| crystal | space group | system | theory | remark | result |
|---|---|---|---|---|---|
| Mg<sub>2</sub>NbO<sub>4</sub> | Imma | lattice fixed to that of Mg<sub>2</sub>TiO<sub>4</sub> | PBE | doubtful | DOS within ~0.4 eV of E<sub>F</sub> 0.221 states/eV per atom |
| FeRu | Pm-3m | - | AM05 | - | volume 12.3 Å³ per atom |